Simulation summary

- a 4-atom Mo cluster on monolayer 1T-HfS2, unreacted with the surface: r²SCAN+rVV10 (remark: this method missed its lab check; rests on an intact structure that is metastable against reacting with the surface; the flat form isn't level) energy of the heaped or upright form less the flat-lying form -0.57 eV
- the aqueous reaction H2SO4 + Ti(OH)3(NHTi(OH)3) → Ti(OH)3(OS(O)2(OH)) + Ti(OH)3(NH2), undissociated molecules at 1 mol/L in pure water, no explicit solvent: ωB97M-V/SMD//B3LYP-D4 (remark: checked against only a few measurements) ΔrG(25 °C) -97.6 kJ/mol, electronic reaction energy -90.7 kJ/mol
- La5Pb3As (P63/mcm, no. 193), r2SCAN-relaxed structure: HSE06 + Boltzmann transport with a constant mean free path (remark: the same calculation in r2SCAN missed its lab check; its Fermi surface is small, so slight doping could change this greatly; this method found a gap on its coarse mesh, which may be false; the mean Hall coefficient's sign depends on the scattering that is assumed) weak-field ordinary Hall coefficient at 295 K with the magnetic field along the a axis 94.9 ×10⁻¹⁰ m³/C, RH (ordinary, B → 0, B ∥ c, T = 295 K, negative if electron-like) -352 ×10⁻¹⁰ m³/C, direction-averaged ordinary low-field Hall coefficient RH at 295 K (negative for electrons) -54.1 ×10⁻¹⁰ m³/C
- the gas-phase dissociative ionization e⁻ + O2 → O⁺ + O + 2 e⁻, parent molecule: oxygen: PBE0-D3(BJ)//ωB97X-D3(BJ) (remark: not checked against measurements) 0 K thermochemical limit for the reaction 19.11 eV
- the reaction SiH2N(C(CH3)(NCH(CH3)2))(CH(CH3)2)* → SiHN(C(CH3)(NCH(CH3)2))(CH(CH3)2)* + H* on Cu(111): harmonic transition-state theory on r²SCAN+rVV10//rev-vdW-DF2 (remark: the same calculation in rev-vdW-DF2 missed its lab check on barriers) log10 k_fwd (s⁻¹) at 200 °C 9.6, log10 k_fwd (s⁻¹) at 300 °C 10.2, log10 k_fwd (s⁻¹) at 400 °C 10.7, common logarithm of the rate constant of the back reaction in s⁻¹ per site, at 300 °C and unit coverages 10.8
- aqueous cleavage of the Ge-F bond of [GeF5-F]²⁻ by water (helped by HF), dissociative mechanism, 3 additional explicit waters, etchant concentration 1 mol/L: ωB97M-V/SMD//B3LYP-D4 (remark: this method missed its lab check; continuum solvation is poor at so high a charge) gas-phase electronic contribution to the activation free energy at 25 °C -233.4 kJ/mol, implicit solvation term in ΔG‡ (25 °C) 264.5 kJ/mol, ZPE correction to the activation free energy at 25 °C 2.6 kJ/mol, finite-temperature enthalpy correction to the Gibbs free energy barrier (without ZPVE) at 25 °C 2.9 kJ/mol, -TΔS term in the Gibbs free energy barrier at 25 °C 45.9 kJ/mol
- gas-phase dissociation PH2(NEt2) → PH(NEt2) + H: B2GP-PLYP-D3(BJ)//ωB97X-D3(BJ) (remark: not checked against measurements) bond dissociation energy D_0 3.00 eV
- H-terminated Si(001)-(2×1) with one subsurface C atom directly below the reaction site, reaction SiCl2(g) + H* → SiHCl2* (insertion in a surface bond) at a surface Si atom, lateral cell area of 2.36 nm²: r²SCAN+rVV10 Si-Si bond length of the newly formed bond in the product 2.34 Å, formed Si-H bond length in the final state (FS) 1.48 Å
- amorphous InGaZnO_x (In/Ga/Zn molar ratio 2/1/1), O atom (bonded to 1 In, 1 Ga and 1 Zn at 1.84 to 2.12 Å) (the higher in coupling of 2 such), defect-free, melt-quenched sample 5: r²SCAN with semicore states (remark: such values missed their lab check; a learned potential made the glass) ¹⁷O quadrupole coupling constant (C_Q) 5.68 MHz
- Ta(CH3O)5 adsorbate on the Al termination of Al3Ta(110) with an existing CH3 adlayer (7.5 CH3 nm⁻²), lateral cell area: 1.86 nm²: r²SCAN+rVV10//rev-vdW-DF2 (remark: the same calculation in rev-vdW-DF2 missed its lab check on clean surfaces) ΔE_ads (negative for stable adsorption) -0.67 eV
- Hf0.5Zr0.5O2 (polar orthorhombic Pca2₁) doped with Ca on 3.12% of the cation sublattice and charge-balanced by vacancies on 1.56% of O sites, +3% biaxial strain relative to the polar phase's (001) plane, lowest-energy orientation for this phase, one Zr16Hf15CaO63 SQS cell: LDA (remark: not checked against measurements) smallest of the three pseudocubic lattice parameters 4.901 Å, intermediate pseudocubic lattice parameter 5.151 Å, longest pseudocubic lattice parameter 5.355 Å
- beta-Si3N4 (P63/m, no. 176), carbon at an interstitial site, charge -1, spin 1/2, about Cs symmetry, nucleus: C with 1 N at 1.47 Å and 3 Si at 1.84 to 1.85 Å, part of the defect, 1.47 Å from the atom with the most spin: r²SCAN on HSE06 geometries atomic spin population (Voronoi partitioning) 0.026 electrons
- otherwise clean Si(001)-(2×1) with a Ge top layer, reaction BH* → B* + H* (decomposition of an adsorbed fragment; the group's H moves to a surface Ge atom that is three or more bonds from its site) bridging neighbouring atoms of two dimers in one row (Ge and Ge), lateral cell area of 2.36 nm²: transition-state theory on r²SCAN+rVV10 (remark: this method missed its lab check on barriers; a lower path may exist; a spin crossing wasn't calculated; a state with two lone dangling bonds may have a lower, spin-polarized form; the reference surface relaxed to a lower form; the surface rearranged as it relaxed) decadic logarithm of the kinetic constant for passing over the barrier, k in s⁻¹, at 400 °C -5.1, decadic logarithm of the kinetic constant for passing over the barrier, k in s⁻¹, at 600 °C -0.8, decadic logarithm of the kinetic constant for passing over the barrier, k in s⁻¹, at 800 °C 1.9, decadic logarithm of the kinetic constant for passing over the barrier, k in s⁻¹, at 1000 °C 3.8
- HfZrO4 (Cmmm), interstitial W: HSE06 (remark: a lower state may be missing; spin-orbit coupling matters here, and is left out; less sure for a partly filled d or f shell; the host's gap may be too narrow; this method missed its lab check) transition level ε(+2/+1) measured from the VBM 3.78 eV, transition level ε(+2/+1) measured down from the CBM 1.54 eV, transition level ε(+1/0) measured from the VBM 4.13 eV, transition level ε(+1/0) measured down from the CBM 1.18 eV, transition level ε(0/-2) measured from the VBM 4.80 eV, transition level ε(0/-2) measured down from the CBM 0.52 eV
- gaseous GeF2(OH), name: difluoro(hydroxo)germanium: r²SCAN-D4//ωB97X-D3(BJ) (remark: not checked against measurements) vertical ionization energy 10.48 eV, adiabatic ionisation potential (AIP) 9.32 eV, VEA 2.27 eV, electron affinity E(optimized neutral) − E(optimized anion) 3.17 eV, E(neutral) − E(anion) at the anion's equilibrium geometry 3.88 eV
- Ru(0001) (clean surface), reaction HfCl4 → HfCl3* + Cl* at a full inhibitor layer of ethanethiol (bound by EtSH → C2H5S* + ½ H2; 6.3 per nm²), slab cell with a surface area of 1.57 nm²: r²SCAN+rVV10 (remark: not checked against measurements; a higher saddle may lie on the way; from a constrained structure, not a true saddle; the inhibitors move aside, over an unknown barrier) saddle-point energy relative to the isolated reactants 2.59 eV, activation barrier from the adsorbed state 3.01 eV, shift of the transition-state energy by the inhibitor, inhibited less uninhibited surface, each at its best site 5.41 eV
- gaseous TaCl5(NCMe)⁺, doublet, cation of: (acetonitrile)pentachlorotantalum: ωB97X-D3(BJ) maximum Cl–Ta–N valence angle 174 °
- amorphous InGaZnO_x (In/Ga/Zn molar ratio 1/3/6), In atom (neighbours O at 2.10, 2.13, 2.17, 2.18 and 2.20 Å; nearest metal Ga at 3.06 Å; 5.06 Å from the defect) at an O vacancy (charge +1; the missing O was bonded to 1 Ga and 2 Zn; nearest metals Zn at 1.8 Å, Ga at 1.8 Å, Ga at 2.8 Å, Zn at 2.9 Å and Zn at 3.4 Å): r²SCAN (remark: not checked against measurements; a learned potential made the glass; it may ionize in a larger cell; this method's Ga and In couplings were 30 to 70% too small in two measured radicals; the isotropic part lacks core polarization; this form is never the stable one in HSE06) isotropic ¹¹⁵In HFCC 114 MHz, A_min(¹¹⁵In) (hyperfine principal value of smallest magnitude) 113 MHz, principal value of A(¹¹⁵In) with the second-largest magnitude 113 MHz, ¹¹⁵In hyperfine coupling tensor principal component (largest in magnitude) 117 MHz
- low-density a-InGaZnO4 model with ρ = 5.53 g·cm⁻³, O atom (bonded to 3 In; to 4 In without the defect; 3.84 Å from the defect) at interstitial H (charge -1; as H on metal; nearest metals In at 1.7 Å, Ga at 2.9 Å, In at 2.9 Å, Ga at 3.4 Å and Ga at 3.5 Å): LAK on r²SCAN geometries (remark: such values missed their lab check; a learned potential made the glass; usually not the lowest form at this charge; includes a lasting rearrangement of the glass) ¹⁷O quadrupole coupling constant (C_Q) 3.96 MHz
- methylated a-SiO2 slab modeling SiOCH, bearing 2.8 Si-CH3 groups and 1.4 OH groups per nm², reaction O-H* + HfCp(OMe)3 → O-Hf(OMe)3* + CpH (HfCp(OMe)3 = (cyclopentadienyl)trimethoxohafnium), cell footprint 1.45 nm², gas pressure set to 10 Pa: transition-state theory on rev-vdW-DF2//r²SCAN+rVV10 (remark: this method missed its lab check on sticking probabilities; one patch of a glass that a learned potential made; the slab may have a lower form; with estimated vibrations) base-10 logarithm of the per-site net rate in s⁻¹ at 150 °C, assuming no competing reactions -4.1, base-10 logarithm of the per-site net rate in s⁻¹ at 250 °C, assuming no competing reactions -4.2, base-10 logarithm of the per-site net rate in s⁻¹ at 350 °C, assuming no competing reactions -4.3, base-10 logarithm of the per-site net rate in s⁻¹ at 450 °C, assuming no competing reactions -4.3
- clean Si(111)-(2×2) with adatoms, reaction SiH2Cl2(g) → SiHCl2* + H* (dissociative adsorption; SiHCl2 goes to the Si adatom and H to the Si rest atom) at an adatom and the nearest rest atom (bare Si and bare Si), lateral cell area of 1.54 nm²: r²SCAN+rVV10 (remark: this method missed its lab check on barriers) activation energy from the adsorbed state 0.65 eV, energy of the transition state above the separated reactants 0.27 eV, reverse barrier 2.18 eV, ΔE‡_overall, largest rise from any state to a subsequent one 0.65 eV
- TiAs (P63/mmc), r2SCAN structure: LAK (ρ₀λ)_a, constant mean free path 21.1 ×10⁻¹⁶ Ω m², ρ₀λ product along c (constant mean free path approximation) 32.9 ×10⁻¹⁶ Ω m², ratio λ/⟨σ⟩ of mean free path to direction-averaged conductivity (constant λ) 24.0 ×10⁻¹⁶ Ω m²
- reaction Ti(N(CH3)2)3(Cp)* → Ti(N(CH3)2)2(Cp)* + N(CH3)2* on N/Ti-terminated TiN(100): optB88-vdW//rev-vdW-DF2 (remark: this method puts whole depositions too far uphill) reaction energy relative to isolated adsorbed species, without coadsorbate interactions -1.63 eV
- GaN (wurtzite), Ca content 16.7% and Zr content 16.7% of cation sites, fully relaxed, single Ga32Ca8Zr8N48 SQS: HSE06 (remark: not checked against measurements) longitudinal sound velocity v33^D 6.63 km/s
- thermal ALD of RuAl on Al-terminated RuAl(100) from RuH2(PF3)4, then AlCl3, then H2, doses: 10 Pa for 2 s then 100 Pa for 10 s then 100 Pa for 10 s, with 5 s purges: a mean-field microkinetic model on rev-vdW-DF2 (worse than guessing on published processes) (remark: this model missed its lab check; growth from the precursor alone may be false; no growth of RuAl, with solid RuP2 favoured; that may be false, as this functional puts deposition too far uphill; not yet steady) net Al growth per cycle at 300 °C 0.00 atoms/nm², net Ru growth per cycle at 300 °C 0.011 atoms/nm², net Al growth per cycle at 400 °C 0.013 atoms/nm², net Ru growth per cycle at 400 °C 0.014 atoms/nm²
- Cu3Al (Pmmn, no. 59), complex of one Cu atom on an Al site and one Al vacancy, axes labelled so that a is shorter than b: r²SCAN + transition-state theory with r²SCAN vibrations (remark: this method missed its lab check on diffusion in compounds; its lowest form is Cu vacancy plus 2 × Cu on Al's site) log₁₀ of the defect's own diffusivity parallel to a (cm²/s, not multiplied by defect concentration) at 300 °C -11.4
- O-deficient monoclinic HfO2 (P21/c) with 3.12% of O sites vacant and uncompensated, pseudomorphic to the polar phase's (111) plane biaxially strained by -2%, adopting its own minimum-energy orientation, Hf32O62 cell: PBEsol (remark: not checked against measurements; the monoclinic phase is strongly distorted) average low-frequency dielectric constant at constant strain 21.3, static relative permittivity perpendicular to the film, strain fixed, long axis ~55° and twofold axis ~55° from the normal, normal in its acute angle 20.0, direction-averaged optical permittivity 5.44, lowest principal static dielectric constant at constant strain 15.7, intermediate principal low-frequency dielectric constant at constant strain, ionic plus electronic 20.8, greatest principal value of the static relative permittivity tensor at zero strain change 27.4
- marcasite-type CoAs2, relaxed using the r2SCAN functional, c the shortest axis and b the longest: PBEsol (ρ₀λ)_a, constant mean free path 44.0 ×10⁻¹⁶ Ω m², product of bulk resistivity and electron mean free path for current along b, with constant mean free path 40.4 ×10⁻¹⁶ Ω m², ρ₀λ product along c (constant mean free path approximation) 11.6 ×10⁻¹⁶ Ω m², ratio λ/⟨σ⟩ of mean free path to direction-averaged conductivity (constant λ) 22.5 ×10⁻¹⁶ Ω m²
- borophosphosilicate glass (Si28B6P4O75, B:P:Si = 3:2:14), reaction Si-O + H2O → Si-OH + H-O of one molecule with one Si-O bond, site selected as typical, Si–O distance 1.61 Å, first shell of 4 O for the attacked Si and 2 Si for the leaving O, Si–O–Si = 144°: PBE0-D3(BJ) on r²SCAN+rVV10 geometries (remark: not checked against measurements; the glass is a bond-switching model; other bonds change too) insertion energy of the intact molecule from the gas phase to a site beside the bond in the empty glass -0.75 eV
- isolated Cu⁰–Rb⁰ atom pair, lowest-energy electronic solution found, vs. two non-interacting atoms: scalar-relativistic CCSD(T) (remark: not checked against measurements) energy relative to the separated atoms at R = 1.4 Å 18.59 eV, energy relative to the separated atoms at R = 1.5 Å 11.87 eV, energy relative to the separated atoms at R = 1.6 Å 7.523 eV, energy relative to the separated atoms at R = 1.8 Å 2.846 eV, energy relative to the separated atoms at R = 2 Å 0.724 eV, energy relative to the separated atoms at R = 2.2 Å -0.373 eV
- hexagonal GaN, technetium-for-gallium substitution, spin-polarized, total moment 2 μB at charge state +2 and 1 μB at charge state +1: r²SCAN + one-dimensional multiphonon theory with HSE06 coupling (remark: from an extrapolated curve; other routes probably dominate; depends on where the coupling is taken; such values missed their lab check badly, and real capture can be far faster) electron trapping cross-section at 300 K, direct multiphonon mechanism, trap charge +2 before capture 1.4e-16 cm²
- one Cs atom on free-standing monolayer 1H-MoS2 with two neighbouring S vacancies in the upper face, where it lands from above, in a periodic sheet of 79 atoms: HSE06+rVV10 on r²SCAN+rVV10 geometries highest occupied molecular orbital (HOMO) energy with respect to the vacuum on the atom's side of the sheet -4.82 eV, LUMO energy referenced to vacuum at the atom-bearing face -3.87 eV